Calculated properties

- Na3LaNd2Se6 (C2/m): r2SCAN+rVV10 hole effective mass perpendicular to the ab plane 0.65 m0, hole mass along the a-axis 2.0 m0, mh* (∥ b) 2.0 m0
- Cs2H2SiP4O14 (P-1): r2SCAN meta-GGA mh* (∥ b) 2.4 m0, effective mass of holes at 23° to the a-axis 32 m0
- MgSn2O2(PO4)2 (Fdd2): r2SCAN meta-GGA mh* (∥ b) 9.4 m0, hole effective mass along the c axis 12 m0, hole mass along the a-axis 41 m0
- C20H18O2 (P-1): r2SCAN+rVV10 valence-band hole effective mass at an angle of 20° to the reciprocal axis a* 6.8 m0, mh* (7° from b) 8.2 m0, effective hole mass along a direction tilted 16° from the normal to the a–b plane 24 m0
- NbVO4 (P2_1/c): r2SCAN+U hole effective mass perpendicular to the ab plane 11 m0, mh* (∥ b) 14 m0, hole mass along the a-axis 16 m0
- Sr3V2O3S4 (P6_3): r2SCAN meta-GGA hole effective mass along the c axis 0.68 m0
- InSb2Se4Br (C2/m): r2SCAN+rVV10 mh* (∥ b) 0.55 m0, valence-band hole effective mass at an angle of 14° to the reciprocal axis a* 0.68 m0, effective hole mass along a direction tilted 14° from the c axis 2.0 m0
- Ba4SnS5 (I4): r2SCAN+rVV10 in-plane (ab) hole effective mass 16 m0, hole effective mass along the c axis 0.47 m0